Formula, Case, Method, Length of the shortest adsorbate-to-surface Cl-In bond [Å], Length of the shortest adsorbate-to-surface Al-O bond [Å], Largest change in Al-Cl bond length on adsorption [Å]
AlCl3 adsorbed on bare bixbyite In2O3(111), "coverage 0.56 per nm², intact", r2SCAN+rVV10, 2.71, 1.76, 0.234